With r2SCAN meta-GGA, we obtain for a (311)-oriented GdMgNi4 surface (F-43m, no. 216) a surface formation energy of 1.8 J m⁻².